DFT results

hexagonal Y2NaRbO4 [No. 194] / r2SCAN / E_form: -3.0 eV per atom
monoclinic V7PtMg32O40 [No. 10] / r2SCAN+U / shear elastic modulus: 123 GPa / Young's modulus: 296 GPa
trigonal InPt2Na2 [No. 164] / r2SCAN+rVV10 / D_calc: 8.63 g/cc / E_hull (compound itself excluded from the hull): 93 meV/atom / E_coh per atom: 3.75 eV per atom / DOS at the Fermi level: 0.31 per eV per atom
orthorhombic Ni3Mn2La(010) [No. 65] / r2SCAN (remark: on the Ni side of (010), next to Mn and Ni) / transition-state energy ETS for dissociative adsorption of N2 (r²SCAN): 0.71 eV